First-principles data

At the HSE06 on r²SCAN+rVV10 geometries level, Sc,V-codoped polar orthorhombic ZrO2 (Pca2₁) with 9.38% Sc and 9.38% V on the cation sites (zero stress, single Zr26Sc3V3O64 SQS, homogeneous polarization switching via the tetragonal phase) shows a calculated band gap (at the transition state) of 3.49 eV.

According to HSE06 on r²SCAN+rVV10 geometries, a CdI2-type ZnBr2 bilayer with antiparallel AbC AcB stacking (sites labeled bottom to top, uppercase for anions and lowercase for cations) (remark: not checked against measurements) has a calculated band gap of 4.70 eV.

At the HSE06 on r²SCAN+rVV10 geometries level, the antipolar Pbca phase of ZrO2 with La substituted on 12.5% of the cation sites and 3.12% of the O sites vacant for charge compensation (in-plane lattice fixed to the polar phase's (001) plane at -2% biaxial strain, most stable orientation of this phase, one Zr28La4O62 special quasirandom structure) (remark: not checked against measurements) shows a calculated band gap (counting any defect levels) of 5.09 eV.

According to HSE06 on r²SCAN+rVV10 geometries, Hf0.5Zr0.5O2 (polar orthorhombic Pca2₁) doped with La on 12.5% of the cation sublattice and charge-balanced by vacancies on 3.12% of O sites ((111) epitaxial film, biaxial strain of +2%, alloy modelled by one Hf14Zr14La4O62 SQS, spatially uniform switching by oxygen transit through the metal planes, via Pbcm) (remark: the polar phase is strongly distorted; includes an atom's hop to another site) has a calculated band gap (at the transition state) of 4.71 eV.

At the GGA-PBEsol level, SrHfO3 (perovskite, 8 f.u. cell, 1 Ge in place of Hf) (sp. gr. P-1, zero applied stress) (remark: not checked against measurements; functionals give different space groups) shows a calculated band gap of 3.96 eV.

According to HSE06 on r²SCAN+rVV10 geometries, wurtzite ZnO doped with 8.33% Cd on the cation sites ((0001) film, 0% biaxial strain, Zn44Cd4O48 SQS cell, homogeneous polarization switching via the h-BN-like structure) has a calculated band gap (at the transition state) of 2.61 eV.

At the HSE06 on r²SCAN+rVV10 geometries level, HfO2 in the tetragonal P42/nmc structure with Y replacing 6.25% of the cations, charge-balanced by vacancies on 1.56% of the O sites (in-plane lattice fixed to the polar phase's (001) plane at 0% biaxial strain, most stable orientation of this phase, one Hf30Y2O63 special quasirandom structure) (remark: not checked against measurements; the tetragonal cell is distorted, and is tetragonal only on average) shows a calculated band gap (counting any defect levels) of 6.08 eV.

According to r²SCAN, Si/C co-substituted B1-Al0.67Sc0.33N (Si on 8.33% of cation sites, C on 8.33% of anion sites) (fully relaxed, single Al28Sc16Si4C4N44 SQS) (remark: the same calculation in HSE06 missed its lab check) has a calculated band gap (counting any defect levels) of 1.46 eV.